Q: What does DFT-r2SCAN give for tetragonal Ni2PtSn (No. 123)?
A: The CIE L* is 85, the redness (a*) is -2, the yellowness (b*) is 11 and the C*ab is 12.

Task: estimate the DFT-r2SCAN result for GaAl3 (Pmmm).
Answer: CIE L* 96, redness (a*) 0.00, yellowness (b*) 0.00 and C*ab 0.00

Task: estimate the DFT-r2SCAN result for tetragonal Ce2Ir2Pb (No. 127).
Answer: CIE L* 81, redness (a*) 3, yellowness (b*) 1 and C*ab 3

Task: estimate the DFT-r2SCAN result for tetragonal Ti2MoNi (No. 123).
Answer: CIE L* 83, redness (a*) -1, yellowness (b*) 6 and C*ab 7

Task: estimate the DFT-r2SCAN result for hexagonal YScGa6 (No. 187).
Answer: CIE L* 85, redness (a*) -2, yellowness (b*) 2 and C*ab 3

Q: What does DFT-r2SCAN give for orthorhombic NbW6Mo5 (No. 71)?
A: The CIE L* is 80, the redness (a*) is 1, the yellowness (b*) is 0.00 and the C*ab is 1.

Q: What does r2SCAN+rVV10 give for tetragonal Ba2Sr4As3F2 (No. 139)?
A: The CIE L* is 58, the redness (a*) is 0.00, the yellowness (b*) is -7 and the C*ab is 7.

Q: What does DFT-r2SCAN give for triclinic CuPdSe2 (No. 2)?
A: The CIE L* is 71, the redness (a*) is -2, the yellowness (b*) is 3 and the C*ab is 3.